DFT (r2SCAN) run on VNbC2 [R-3m, #166], ISPIN = 1 finished: heat of formation = -0.54 eV atom⁻¹
r2SCAN+U run on hollandite-type Mn4NaO8 finished: heat of formation = -1.92 eV atom⁻¹
DFT-PBE run on holmium(III) nitride [Fm-3m, #225] finished: heat of formation = -1.72 eV atom⁻¹ [observed: formation enthalpy -356 kJ/mol, or -1.84 eV/atom (rock salt)]
r2SCAN+rVV10 run on MnUO4 [R-3m] finished: heat of formation = -2.88 eV atom⁻¹